CsK3ZnSb2 (P63/mmc) was studied in r2SCAN+rVV10, where its incompressibility equals 15 GPa.
monoclinic CsTl₂VBr₈ (P2/m) was studied in r2SCAN+rVV10, where its ΔHf equals -1.03 eV atom⁻¹.
Within r2SCAN shifted to the HSE06 gap, AcH(CN2) (Cmcm) is found to have a long-wavelength refractive index of 2.06, a clamped-ion dielectric permittivity ε(∞) of 4.25, a 589 nm refractive index of 2.12, a zero-frequency electronic birefringence Δn(0) of 0.400, a 589 nm birefringence of 0.438 and an Abbe no. of 28.
Within r2SCAN, Pd2Zn (P2/m) is found to have a Pd 4d contribution to N(EF) in states per eV per Pd atom of 0.34 and a Zn 3d contribution to N(EF) in states per eV per Zn atom of 0.006.
Within r2SCAN+rVV10, monoclinic Rb₃Y₂ScTe₆ (C2/m) is found to have a formation energy relative to the convex hull of 5 meV per atom, an atomisation energy per atom of 4.13 eV atom⁻¹, a mass per unit volume of 4.82 g/cm^3 and an energy of formation including the spin-orbit interaction of -1.585 eV atom⁻¹.
Within r2SCAN, Na5SrTaP4 (Cc) is found to have an average Bader charge of Na of 0.83 e, an average Bader charge of Sr of 1.41 e, an average Bader charge of Ta of 1.50 e and an average Bader charge of P of -1.76 e.
orthorhombic Ta₃Ru₄Sn (Pmmm) was studied in r2SCAN, where its density of electronic states at εF equals 0.76 per eV per atom.
tetragonal Ta₄CoCu (P4/mcc) was studied in r2SCAN, where its C_abs/V of a small sphere in water (400–700 nm) equals 13 μm²/μm³ and its C_abs/V of a small sphere in water (700–1350 nm) equals 4.3 μm²/μm³.
Within r2SCAN, hexagonal KPt₅ (P6/mmm) is found to have a DOS at EF with SOC of 0.85 per eV per atom and a cohesive energy Ec including the spin-orbit interaction of 4.54 eV atom⁻¹.
tetragonal SmNi₂Si₂ (I4/mmm) was studied in r2SCAN, where its width of the hyperbolic frequency range equals 0.00 eV and its mean imaginary dielectric constant ε₂ due to interband transitions at wavelengths of 800 to 2500 nm equals 26.
RbKCo2Cl8 (P-1) was studied in r2SCAN+U+rVV10, where its volume per atom equals 28.5 Å³ per atom.
orthorhombic Sr₂Pd₅As₄ (Fmmm) was studied in r2SCAN, where its C_abs/V of a small sphere in water (400–700 nm) equals 22 μm²/μm³ and its C_abs/V of a small sphere in water (700–1350 nm) equals 7.5 μm²/μm³.
Within r2SCAN, rhombohedral Na₆AmO₆ (R3̄) is found to have an absolute local spin moment on Am including SOC of 3.02 μ_B.
Within r2SCAN shifted to the HSE06 gap, monoclinic KCuTiSe₂S (P2₁/m) is found to have a n (λ = 589 nm, E at 30° to a) of 2.90, an index of refraction along b at a wavelength of 589 nm of 3.62 and a 589 nm refractive index for polarization 53° off the c-axis of 4.64.
rhombohedral Sc₄AgInGa₂ (R3̄m) was studied in r2SCAN, where its C_abs/V of a small sphere in water (400–700 nm) equals 15 μm²/μm³ and its C_abs/V of a small sphere in water (700–1350 nm) equals 4.5 μm²/μm³.
Mg5Ag6Al (Immm) was studied in r2SCAN, where its C_abs/V of a small sphere in water (400–700 nm) equals 11 μm²/μm³ and its C_abs/V of a small sphere in water (700–1350 nm) equals 4.5 μm²/μm³.